DFT results

Task: estimate the r2SCAN result for an Ag atom occupying a Ga lattice site (AgGa) in InGaZnO4 (indium gallium zinc oxide) [No. 10] (ordered cations, spin moment of 1 μB in the -1 charge state and 0 μB in the -2 charge state) (remark: one charge would lose its carrier to a band; such barriers missed their lab check, and real ones can be far lower).
Answer: classical barrier to electron trapping by the defect in charge state -1, from configuration-coordinate curves 0.35 eV, non-radiative electron-capture barrier by Marcus theory, starting from charge state -1 0.34 eV and activation barrier for capture of a hole at charge -2, Marcus model 0.25 eV

Task: estimate the PBEsol ΔSCF on r2SCAN+rVV10 geometries result for an O atom (in C2H3O2; bonded to C, and to Hf of the surface; one of 2 alike) of reacted acetic acid (split into C2H3O2 (on Hf) and H (on O)) on amorphous HfO2 with 6.7 F per nm² (coverage 0.84 per nm²) (remark: not checked against measurements; one small patch, and a learned potential made the glass; the surface is metastable, as it has a lower form; other products may be lower).
Answer: O 1s binding energy shift relative to O bonded to C in gas-phase AcOH -0.37 eV

Task: estimate the r2SCAN+rVV10//rev-vdW-DF2 result for an adlayer of atomic Al on Mo(110) (1.12 nm² cell) (remark: not checked against measurements; lies above a mixture of thinner and denser layers in rev-vdW-DF2).
Answer: E_f per adsorbate at 3.6 nm⁻² (average, referenced to bulk Al) -0.79 eV, E_f per adsorbate at 5.3 nm⁻² (average, referenced to bulk Al) -0.83 eV, E_f per adsorbate at 7.1 nm⁻² (average, referenced to bulk Al) -0.88 eV and E_f per adsorbate at 8.9 nm⁻² (average, referenced to bulk Al) -0.90 eV

Task: estimate the r2SCAN+rVV10//rev-vdW-DF2 result for the reaction RuOF4* + Zn* → RuOF3* + ZnF* on Ru(0001) (remark: the same calculation in rev-vdW-DF2 missed its lab check; the saddle is only one stage's, and another may be higher; DFT didn't follow the whole path; the top lies below the separated reactants or products).
Answer: activation energy relative to the separately adsorbed reactants -0.01 eV

Task: estimate the r2SCAN result for Ga2O3 (gallium oxide) [No. 12] (β-Ga₂O₃ prototype, setting b < c < a, β = 104°, shear in the (100)[00-1] slip system, other σij = 0).
Answer: lowest vibrational frequency of a small supercell strained 21% in shear (rigid translations removed, imaginary shown as negative) 3.03 THz

Task: estimate the PBEsol (partly with r2SCAN force constants) + T-matrix and Boltzmann transport result for a F atom occupying an O lattice site (FO) in monoclinic ZrO2 (three-coordinate oxygen site, charge state +1, defect density 1 × 10^20 cm^-3, without electron-phonon scattering, orientationally averaged) (remark: the same calculation in r2SCAN missed its lab check on dopants that give free carriers; the defect's scattering is probably a little low; the host's anharmonic force constants fit less well than usual).
Answer: lattice thermal conductivity κL at 200 K 16.7 W/mK, lattice thermal conductivity κL at 400 K 7.72 W/mK and lattice thermal conductivity κL at 600 K 5.30 W/mK

Q: What does transition-state theory on r2SCAN+rVV10 give for tetrakis(dimethylamido)hafnium adsorbed on a full inhibitor layer of 3-hexyne (bound by hexyne → C6H9* + ½ H2; 2.7 per nm²), less one molecule per cell, on Cu(111) (clean surface) (slab cell with a surface area of 1.48 nm²) (remark: not checked against measurements; with estimated vibrations)?
A: The activation energy for molecular desorption from the Arrhenius equation at 250 °C is 0.81 eV, the log10 of the pre-exponential factor for molecular desorption in s⁻¹ at 250 °C is 19.1, the 150 °C rate constant for desorption as the intact molecule, as log10(k/s⁻¹) is 9.4, the 250 °C rate constant for desorption as the intact molecule, as log10(k/s⁻¹) is 11.3 and the 350 °C rate constant for desorption as the intact molecule, as log10(k/s⁻¹) is 12.5.

Task: estimate the r2SCAN on r2SCAN+rVV10 geometries result for an O atom (in C7H9O2Si; bonded to C and Si) of the adsorbed product of the step O-SiPh(OMe)2* + H2O → O-SiPh(OH)(OMe)* + MeOH (earlier: SiPh(OMe)3 binds at O-H and loses OMe as MeOH) on amorphous SiO2 bearing 4.1 OH groups per square nanometer (adsorbed at a surface density of 0.69 × 10¹⁴ per cm²) (remark: one small patch, and a learned potential made the glass; the surface is metastable, as it has a lower form; the product may have lower forms).
Answer: Q_Bader of O (ground state) -1.40 e, final-state partial charge on O from Bader analysis, including the charge of the core hole -0.78 e and number of electrons gained by the adsorbate on core-hole formation from Bader analysis, which overestimates the charge transfer 0.08